## geikielite (magnesium titanium trioxide) [R$\bar{3}$, no. 148], $\mathrm{Fe_{Mg}}$, 1 in 8
PBEsol+DMFT results
maximum PM-phase persistent d-shell moment: 3.798 μ_B
maximum instantaneous local moment of a d shell: 3.831 μ_B

## ZrTi$_{2}$N$_{2}$O$_{3}$ [C2/m, no. 12]
PBEsol+DMFT results
maximum PM-phase persistent d-shell moment: 0.000 μ_B
maximum instantaneous local moment of a d shell: 1.236 μ_B

## HMnNiO$_{3}$ [Cmc2$_{1}$, no. 36], neutral $\mathrm{Li_{i}}$, 24-atom cell
PBEsol+DMFT results
maximum PM-phase persistent d-shell moment: 4.734 μ_B
maximum instantaneous local moment of a d shell: 4.759 μ_B

## CsCl-type MnPd
PBEsol+DMFT results
maximum PM-phase persistent d-shell moment: 3.908 μ_B
maximum instantaneous local moment of a d shell: 3.992 μ_B

## Sr$_{2}$PtNiO$_{6}$ [R$\bar{3}$, no. 148], $\mathrm{Na_{Sr}}$, 1 in 6
PBEsol+DMFT results
maximum PM-phase persistent d-shell moment: 0.214 μ_B
maximum instantaneous local moment of a d shell: 1.270 μ_B

## Cu$_{2}$RhSe$_{4}$(001) slab [P2/m, no. 10], 17.1 Å film
PBEsol+DMFT results
maximum PM-phase persistent d-shell moment: 0.035 μ_B
maximum instantaneous local moment of a d shell: 1.189 μ_B
mass enhancement factor: 1.014

## CoSn$_{4}$(100) slab [P4/nbm, no. 125], 12.4 Å film
PBEsol+DMFT results
maximum PM-phase persistent d-shell moment: 0.202 μ_B
maximum instantaneous local moment of a d shell: 1.370 μ_B
mass enhancement factor: 1.207

## FeCo$_{2}$Ga [Fm$\bar{3}$m, no. 225], $\mathrm{Ta_{Ga}}$, 1 in 8
PBEsol+DMFT results
maximum PM-phase persistent d-shell moment: 2.606 μ_B
maximum instantaneous local moment of a d shell: 2.798 μ_B

## MnCoCuNi [Pmmm]
PBEsol+DMFT results
maximum PM-phase persistent d-shell moment: 3.242 μ_B
maximum instantaneous local moment of a d shell: 3.470 μ_B

## La$_{3}$CrAl$_{3}$Ge$_{2}$(10$\bar{1}$0) slab [P$\bar{6}$2m, no. 189], 12.4 Å film
PBEsol+DMFT results
maximum PM-phase persistent d-shell moment: 3.640 μ_B
maximum instantaneous local moment of a d shell: 3.846 μ_B

## Co$_{4}$PdPt$_{2}$Mn$_{2}$ [C2/m, no. 12]
PBEsol+DMFT results
maximum PM-phase persistent d-shell moment: 3.483 μ_B
maximum instantaneous local moment of a d shell: 3.668 μ_B

## CoBaTe2O8 [C2/m]
PBEsol+DMFT results
maximum PM-phase persistent d-shell moment: 2.856 μ_B
maximum instantaneous local moment of a d shell: 2.885 μ_B

## Ba$_{3}$Ta$_{2}$TiO$_{9}$ [P$\bar{3}$m1, no. 164]
PBEsol+DMFT results
maximum PM-phase persistent d-shell moment: 0.406 μ_B
maximum instantaneous local moment of a d shell: 1.374 μ_B
mass enhancement factor: 1.367

## dicesium manganese tetrachloride [C2/m, no. 12]
PBEsol+DMFT results
maximum PM-phase persistent d-shell moment: 4.864 μ_B
maximum instantaneous local moment of a d shell: 4.878 μ_B

## Fe$_{4}$Ir, thin (110)-oriented layer, about 9 Å thick ({310} on the underlying cubic axes), with Mo for the outermost Fe
PBEsol+DMFT results
maximum PM-phase persistent d-shell moment: 2.022 μ_B
maximum instantaneous local moment of a d shell: 2.481 μ_B

## PdSi$_{7}$O$_{16}$ [P1, no. 1], far pair
PBEsol+DMFT results
maximum PM-phase persistent d-shell moment: 1.156 μ_B
maximum instantaneous local moment of a d shell: 1.537 μ_B